CaIr₃B₂ (P6/mmm) | r²SCAN | product of resistivity and electron mean free path along the least favourable axis 21.9 ×10⁻¹⁶ Ω m²
Zr₆Os₇Al₁₆ (Fm3̄m) | r²SCAN | reflectance trough wavelength 560 nm | dip reflectance 53 %
DyNiGe₂ (Cmcm) | r²SCAN | mean imaginary part of the interband dielectric function from 800 to 2500 nm 27
UFeGa (P6̄2m) | r²SCAN | reflectivity for light of wavelength 450 nm 54 % | reflectivity for light of wavelength 550 nm 58 % | reflectivity for light of wavelength 633 nm 59 % | reflectivity for light of wavelength 650 nm 59 %